First-principles data

Crystal	Space group	System	Functional	Remark	Hf-177 isotropic HFCC [MHz]	Dipolar ¹⁷⁷Hf hyperfine coupling constant T (A∥ = a_iso + 2T) [MHz]
monoclinic HfO2	P21/c	Zr dopant on a Hf site complexed with a W dopant on a Hf site (Zr_{Hf}–W_{Hf}), charge 0, spin 1, about C1 symmetry, nucleus: Hf with 7 O at 2.05 to 2.24 Å, 3.42 Å from the atom with the most spin	HSE	hardly checked against measurements for such a metal; the isotropic part lacks core polarization	5.21	0.20